Simulation summary

[DFT (PBE)] Al6GeSi [P-6m2, #187]: average volume per atom = 16.7 Å^3/atom
[DFT (PBE)] LiNbO3-type lithium tantalate, Mn at the Li position, 1 of 8 replaced (remark: doubtful: the moment doesn't fit the electron count, so bands are partly filled on this k-mesh): total spin magnetic moment of the cell = 4.823 μ_B, maximum spin magnetic moment on a single atom = 4.374 μ_B